We ran TASK on a vacant oxygen site near the boundary between (001)-oriented SnO and its amorphous Al2O3 overlayer (within SnO, 2.7 Å from interface no. 1) (remark: one site in one model; one charge is only metastable; includes a wider rearrangement of the stack; a lower state of another sort isn't counted; the same calculation in HSE06 missed its lab check) and found that its trap energy ET − EV for the +2/+1 transition, with respect to the SnO valence band is 1.07 eV and its trap energy ET − EV for the +2/0 transition, with respect to the SnO valence band is 0.91 eV.